First-principles data

| compound | symmetry | system | theory | energy of formation of the defect with the Fermi energy at the gap centre, in the growth limit that favours it [eV] |
|---|---|---|---|---|
| InAsS₄ | I4̄ | S-site I | the study of a defect (r²SCAN+rVV10, against HSE06's band edges) | 1.78 |